DFT results

MnPt2Se6 in C2/m, spins alternating (010) planes
functional: r²SCAN+rVV10
maximum local spin moment: 3.391 μB
ΔE vs. FM start: 11.18 meV per Mn atom